Computed values

Sc2Mg3Hf2 in Cmmm was studied in DFT (r2SCAN), where its shortest Hf–Hf bond length equals 2.77 Å, its shortest Mg–Mg bond length equals 3.11 Å and its shortest Sc–Sc bond length equals 3.11 Å.